We ran r²SCAN+rVV10 on P42/nmc tetragonal ZrO₂, Y on 12.5% of cation sites, compensating O vacancies on 3.12% of O sites (fully relaxed Zr₂₈Y₄O₆₂ supercell, one special quasi-random structure) (remark: not checked against measurements) and found that its bulk modulus (Voigt–Reuss–Hill average) is 188 GPa and its polycrystalline shear modulus in the Hill approximation is 69 GPa.
We ran harmonic transition-state theory on rev-vdW-DF2 on IrF(ads) → Ir(ads) + F(ads) on B-covered Ir(211) (16.4 B atoms/nm²) (cell cross-section 1.09 nm^2) (remark: this method missed its lab check on clean surfaces' barriers; the surface itself rearranges; an adsorbed state may be short-lived; the saddle has no imaginary mode on a rigid slab) and found that its log10 of the site-normalized backward rate constant in s⁻¹ at unit coverages, 300 °C is -2.5.
We ran r²SCAN ΔSCF on a Zn atom (neighbours O at 1.91, 1.95, 2.05 and 2.22 Å; nearest metal Ga at 2.90 Å) in amorphous multicomponent oxide with In, Ga and Zn cations in a mole ratio of 2:1:3 (quenched structure 2, no defects) (remark: not checked against measurements; a learned potential made the glass) and found that its Zn 2p core-level shift (CLS) from the mean Zn binding energy in the pristine film is 0.87 eV.
We ran r²SCAN-D4//ωB97X-D3(BJ) on the gas-phase ion-pair formation e⁻ + MoCpH(CO)3 → MoH(CO)3⁺ + Cp⁻ + e⁻ (remark: not checked against measurements) and found that its thermochemical threshold at 0 K is 10.45 eV.